Calculated properties

r2SCAN molecular dynamics run on rearranged form of bare β-Ga2O3(010), then modified (O replaced by 2 F: 0.7 per nm²), recoil ejection of GaF from the surface, kick along the outward normal to the group GaF as a whole with ligands that it shared with its neighbours, which has 3 Ga-O and 1 F-Ga bonds to the surface and whose Ga lies 0.53 Å below the highest atom, 1.37 nm² cell at 0 K, one trajectory after a recoil of 16.23 eV finished: peak restoring force on the GaF group = 6.33 eV/Å, height gain of the GaF at peak restoring force = 0.960 Å, polar emission angle of GaF on clearing the surface = 27 degrees, tangential translational energy of the GaF fragment as it breaks free of the surface = 0.84 eV, KE_rot + KE_vib of GaF as it clears the surface = 0.56 eV, kinetic energy of the substrate when the GaF group clears the surface = 1.52 eV